Computed values

## Ba2LuWO6 in P4/mmm
DFT-r2SCAN results
density of states within about 0.2 eV of the Fermi energy: 0.247 states/eV per atom

## GeSi4C in Imm2, No. 44, +2.4% [010] uniaxial strain
rev-vdW-DF2 results
density of states within about 0.2 eV of the Fermi energy: 0.029 states/eV per atom

## La4Ag3Au in P4/mmm, No. 123
DFT-r2SCAN results
density of states within about 0.2 eV of the Fermi energy: 0.886 states/eV per atom

## Ta7Ru in I4/mmm, No. 139
r2SCAN-L results
density of states within about 0.2 eV of the Fermi energy: 0.886 states/eV per atom

## TaTiSi2 in R-3m, No. 166, cell parameters taken from TaMoSi2
DFT-r2SCAN results
density of states within about 0.2 eV of the Fermi energy: 0.542 states/eV per atom
average v_F: 4.450 10⁵ m/s

## MgCuZn2O4 in I-42m
DFT-PBEsol results
density of states within about 0.2 eV of the Fermi energy: 0.637 states/eV per atom
spin polarisation near the Fermi level: -96.67 %
largest local spin magnetic moment μ_spin: 0.557 Bohr magnetons

## AgCu2Sn4 in C2/m, No. 12
optPBE-vdW results
density of states within about 0.2 eV of the Fermi energy: 0.365 states/eV per atom

## CaSiS3 in Pm-3m, No. 221
GAM results
density of states within about 0.2 eV of the Fermi energy: 0.395 states/eV per atom
Voigt–Reuss–Hill shear modulus: 37.86 GPa
aggregate Young's modulus Y (VRH): 96.38 GPa
elastic stiffness constant C11: 114.1 GPa
elastic stiffness constant C12: 49.07 GPa
elastic stiffness constant C44: 41.89 GPa

## Ni5Si in P-62m, +2.25% uniaxial strain along [11-20]
DFT (LDA) results
density of states within about 0.2 eV of the Fermi energy: 1.247 states/eV per atom

## Fe5Pt4Mn in Pmmm, No. 47
DFT-r2SCAN results
density of states within about 0.2 eV of the Fermi energy: 0.566 states/eV per atom
spin polarisation near the Fermi level: -45.25 %
largest local spin magnetic moment μ_spin: 3.526 Bohr magnetons

## GaNi6Si in P4/mmm, No. 123
vdW-DF-cx results
density of states within about 0.2 eV of the Fermi energy: 1.018 states/eV per atom
spin polarisation near the Fermi level: -12.66 %
largest local spin magnetic moment μ_spin: 0.083 Bohr magnetons

## LaOs2Hg2C in P4/mmm, No. 123
DFT-HSE06 results
density of states within about 0.2 eV of the Fermi energy: 0.475 states/eV per atom
Voigt–Reuss–Hill shear modulus: 86.73 GPa
aggregate Young's modulus Y (VRH): 222.8 GPa
elastic stiffness constant C11: 359.9 GPa
elastic stiffness constant C12: 108.1 GPa
elastic stiffness constant C13: 112.4 GPa

## KTlZn2Bi2 in P-3m1, No. 164
SCAN results
density of states within about 0.2 eV of the Fermi energy: 0.069 states/eV per atom

## Fr2PdF5 in P4/mmm, No. 123, +0.5% isotropic strain within the (001) plane
DFT-r2SCAN results
density of states within about 0.2 eV of the Fermi energy: 0.073 states/eV per atom
E_strained − E_unstrained: -0.124 meV atom⁻¹
average in-plane normal stress (+ tensile, − compressive): 0.182 GPa

## WOBr3 in C2/m
rev-vdW-DF2 results
density of states within about 0.2 eV of the Fermi energy: 0.957 states/eV per atom

## φ-AgIn2, +1.5% [001] uniaxial strain
r2SCAN+SOC results
density of states within about 0.2 eV of the Fermi energy: 0.374 states/eV per atom

## FeB-type ZrGe, -1.5% isotropic strain within the (001) plane
DFT-PBEsol results
density of states within about 0.2 eV of the Fermi energy: 0.227 states/eV per atom
E_strained − E_unstrained: 7.912 meV atom⁻¹
average in-plane normal stress (+ tensile, − compressive): -4.543 GPa

## IrCo2PtSi4 in Pmmm, No. 47, cell parameters taken from IrCo2NiSi4
DFT-r2SCAN results
density of states within about 0.2 eV of the Fermi energy: 0.336 states/eV per atom
spin polarisation near the Fermi level: 13.54 %
largest local spin magnetic moment μ_spin: 0.700 Bohr magnetons

## Cs2RbCoO6 in Fm-3m, No. 225
DFT (LDA) results
remark: doubtful: the run may have ended in a false, metastable or unconverged electronic or spin state
density of states within about 0.2 eV of the Fermi energy: 1.504 states/eV per atom
spin polarisation near the Fermi level: -11.63 %
largest local spin magnetic moment μ_spin: 1.709 Bohr magnetons

## Na2UBr6 in Fm-3m, No. 225
DFT-HSE06 results
remark: doubtful
density of states within about 0.2 eV of the Fermi energy: 0.912 states/eV per atom
spin polarisation near the Fermi level: 100 %

## 3R-NbS2
GFN1-xTB (tight binding) results
remark: doubtful: it relaxed to a cell whose proportions differ from the given one's by over 8%
density of states within about 0.2 eV of the Fermi energy: 1.407 states/eV per atom
average v_F: 1.154 10⁵ m/s

## VCu5 in Cmmm, No. 65, cell parameters taken from VIr5
DFT-PBEsol results
density of states within about 0.2 eV of the Fermi energy: 0.770 states/eV per atom
spin polarisation near the Fermi level: 31.46 %
largest local spin magnetic moment μ_spin: 1.899 Bohr magnetons

## Pt2In3 in P-3m1, No. 164, -3% [0001] uniaxial strain
WC results
density of states within about 0.2 eV of the Fermi energy: 0.248 states/eV per atom

## Na2Hg2CaBi2 in R-3m, No. 166, (0001) biaxial strain, ε_∥ = +2%, ε_⊥ = 0
DFT-PBEsol results
density of states within about 0.2 eV of the Fermi energy: 0.337 states/eV per atom
E_strained − E_unstrained: 5.698 meV atom⁻¹
average in-plane normal stress (+ tensile, − compressive): 1.519 GPa

## KNi2S2 in I4/mmm, No. 139
DFT-PBEsol results
density of states within about 0.2 eV of the Fermi energy: 1.118 states/eV per atom
Voigt–Reuss–Hill shear modulus: 27.00 GPa
aggregate Young's modulus Y (VRH): 68.88 GPa
elastic stiffness constant C11: 109.7 GPa
elastic stiffness constant C12: 29.11 GPa
elastic stiffness constant C13: 34.63 GPa

## 1T-TaS2, under uniaxial strain of -2.25% in the [11-20] direction, other dimensions fixed
rMS-RPBEl results
density of states within about 0.2 eV of the Fermi energy: 0.465 states/eV per atom
average v_F: 5.628 10⁵ m/s

## Zr4Pd3Au in Pm, No. 6
MS-PBEl results
density of states within about 0.2 eV of the Fermi energy: 0.931 states/eV per atom

## Sc2Zn in I4/mmm
vdW-DF-cx results
density of states within about 0.2 eV of the Fermi energy: 1.385 states/eV per atom
average v_F: 1.849 10⁵ m/s

## HfPd in P4/nmm, No. 129, +1.5% isotropic strain within the (110) plane
DFT-HSE06 results
density of states within about 0.2 eV of the Fermi energy: 0.541 states/eV per atom
E_strained − E_unstrained: 6.865 meV atom⁻¹
average in-plane normal stress (+ tensile, − compressive): 3.942 GPa

## IrRu7 in Fm-3m
DFT-HSE06 results
density of states within about 0.2 eV of the Fermi energy: 0.654 states/eV per atom

## SrO4 in P2/m, No. 10, cell parameters taken from CaO4
rev-vdW-DF2 results
density of states within about 0.2 eV of the Fermi energy: 0.962 states/eV per atom

## NbCr5 in Cmmm
DFT-HSE06 results
density of states within about 0.2 eV of the Fermi energy: 0.446 states/eV per atom